First-principles data

crystal  space group  system  method  remark  mean distance to the nearest neighbour [Å]  distance between the film's outermost nuclei [Å]  shortest distance between two atoms [Å]
VCrMnGe  F-43m  (110)-oriented surface, t<sub>film</sub> = 4.1 Å  r2SCAN meta-GGA  doubtful  2.518  2.704  2.512
In<sub>5</sub>AsSb<sub>4</sub>  Cm  (010)-oriented surface, t<sub>film</sub> = 4.6 Å  r2SCAN meta-GGA  -  2.719  3.110  2.594